Formula & Space group & System & Functional & Remark & Result \\
\hline
C$_{13}$H$_{9}$BrN$_{2}$O$_{2}$S & P2$_{1}$/c & - & HISS+SOC & - & computed minimum direct energy gap 2.901 eV \\
AuHg2AlS4 & I-42m & - & mTASK & - & electron band mass 0.16 m0 \\
AlAgF$_{6}$ & R$\bar{3}$ & - & GGA-PBEsol & doubtful: the average over energy may be far from the value at the Fermi level itself, and can even change the other way & D(E) averaged from about 0.2 eV below to about 0.2 eV above E$_{F}$ 1.314 states/eV per atom \\
In2B3N4As & Imm2 & +1.5% biaxial strain in the (001) plane & rev-vdW-DF2 & - & volume per atom 11.9 Å^3/atom \\
La3RhCd3Sn2 & P-62m & - & PET-MAD-S 1.6 (machine-learned potential) & without LO-TO splitting & highest optical phonon frequency at Γ 130 cm⁻¹ \\
Zn6Te5Se & I222 & - & r²SCAN & - & unit-cell parameter a 4.277 Å; cell parameter along the b axis 7.315 Å; c-axis length 19.21 Å; calculated density 6.128 g/cm^3; nearest-neighbor distance averaged over all atoms 2.618 Å \\
CsKInBi & R3m & - & HSE12s & - & computed VBM–CBM gap 0.55 eV \\
Nb$_{3}$W$_{6}$Ta$_{2}$Mo & Immm & at 4.5 GPa & r²SCAN & - & unit-cell parameter a 4.518 Å; cell parameter along the b axis 9.042 Å; c-axis length 9.576 Å; calculated density 15.62 g/cm^3; nearest-neighbor distance averaged over all atoms 2.754 Å; shortest Nb nearest-neighbour distance 2.746 Å \\
Al5GaInP7 & R3m & biaxially strained by +2% in the (0001) plane & HSE & - & volume per atom 21.8 Å^3/atom \\
Al$_{6}$Se$_{5}$S & P3m1 & +3% equibiaxial strain in (0001) & r2SCAN+D3(BJ) & - & volume per atom 25.3 Å^3/atom \\
Co$_{6}$PdPt$_{3}$Ni$_{4}$ & P1 & - & HSE & doubtful: it includes the strain energy of another functional's geometry & formation energy -0.26 eV per atom \\
BeZnSeTe & Pmm2 & -1% equibiaxial strain in (010) & GGA-PBEsol & - & strain energy 1.765 meV per atom; direction-averaged in-plane stress σ$_{ip}$ (positive for tension) -1.289 GPa \\
IrPtNi$_{2}$Al$_{4}$ & I4mm & - & HSE & - & computed VBM–CBM gap 0.00 eV \\
Ti$_{2}$W$_{10}$Al$_{3}$Cu & Fmm2 & ε$_{biax}$ = +4.5% in the (001) plane, all other strains zero & r²SCAN & - & D(E) averaged from about 0.4 eV below to about 0.4 eV above E$_{F}$ 0.777 states/eV per atom; strain energy 101.2 meV per atom; direction-averaged in-plane stress σ$_{ip}$ (positive for tension) 21.10 GPa \\
CF$_{2}$OS & P2$_{1}$/c & - & HSE06+D3(BJ) & - & computed minimum direct energy gap 4.945 eV \\
Mg$_{2}$LaRh & Cmcm & - & optB86b-vdW & doubtful: it includes the strain energy of another functional's geometry & formation energy -0.45 eV per atom \\
SrPtIn & Pnma & - & TM & doubtful: it includes the strain energy of another functional's geometry & formation energy -0.69 eV per atom \\
calcium thiogallate & I422 & - & r²SCAN & - & m$_{h}$* (harmonic average over directions) 0.780 m0 \\
YScN2 & C2/m & -4.5% uniaxial strain along [010] & MACE-MPA-0 (machine-learned potential) & - & strain energy 30.54 meV per atom; σ$_{uniaxial}$ (tensile > 0) -16.64 GPa \\
TlAgCdS$_{2}$ & P2/c & in the KAgCdS$_{2}$ lattice & r²SCAN & - & electron band mass 0.39 m0 \\
ordered Mn$_{2}$FeIn$_{0.5}$Ga$_{0.5}$ & Pmmm & - & PET-OMat-S (machine-learned potential) & - & bulk modulus B$_{0}$ 55 GPa \\
CdIn$_{2}$SiO$_{6}$ & R3 & R3 ordered phase, 65% dissimilar pairs & r²SCAN & - & energy per atom referenced to the R$\bar{3}$ atomic arrangement -22.98 meV per atom \\
Pt$_{2}$ZnIn$_{2}$ & P$\bar{3}$m1 & at 8 GPa & HSEsol & - & D(E) averaged from about 0.2 eV below to about 0.2 eV above E$_{F}$ 0.231 states/eV per atom; Hill shear modulus 62.98 GPa; Hill-averaged Young's modulus 169.6 GPa; elastic modulus C$_{11}$ 243.9 GPa; elastic modulus C$_{12}$ 150.5 GPa; elastic modulus C$_{13}$ 135.7 GPa \\
Nb$_{3}$Se$_{2}$ & I4/mmm & +2% equibiaxial strain in (001) & r2SCAN+D3(BJ) & - & unit-cell parameter a 3.461 Å; c-axis length 16.50 Å; calculated density 7.340 g/cm^3; nearest-neighbor distance averaged over all atoms 2.716 Å; shortest Se nearest-neighbour distance 2.711 Å; largest Se–ligand distance in the first coordination shell 2.738 Å \\